Calculated properties

Compound & Space group & Case & Theory & Remark & Result & experiment \\
\hline
zirconium diselenide (ZrSe$_2$) & No. 137 & - & HSEsol & - & calculated band gap 1.10 eV & ZrSe2 (P-3m1): optical gap = 1.2 eV (nominal composition, actually Se-deficient, optical measurements) \\
ordered Sr$_{0.5}$Ca$_{0.5}$O & No. 166 & - & DFT-LDA & doubtful: the differences between the cells may be largely numerical noise or rounding & hole mass (harmonic mean over directions) 0.810 m_e & - \\
KF & Fm-3m & - & DFT-LDA & - & calculated smallest direct gap 5.872 eV & band gap = 10.9 eV (rocksalt, 80 K, direct, Γ15(3/2)-Γ1 interband threshold, optical absorption) \\
Y$_2$NBr$_3$ & No. 72 & at a pressure of 3 GPa & r²SCAN & - & calculated smallest direct gap 3.582 eV & - \\